substitutional S on Si sites at the WSi2(110)/TaN(0001) interface (tetragonal WSi2, Ta-terminated WC-type TaN), one solute atom per 0.71 nm², with TaN strained 3.1% and 2.3% to fit a 4:9 surface-cell match at 0.2° rotation
functional: RPBE
remark: not checked against measurements; an idealized interface, with no sites tried inside the TaN
solute binding energy at the most stable site relative to a substitutional site in bulk WSi2, negative if bound: -1.20 eV

substitutional Mg on Si sites at the (114)[1-10] symmetric tilt grain boundary of C11b-WSi2, Si substitutional site, 3.0 Å off the boundary plane, 1 solute/0.82 nm²
functional: r²SCAN
remark: not checked against measurements
E_seg vs. substitutional solute in bulk WSi2 (E_seg < 0: segregation favored): 0.24 eV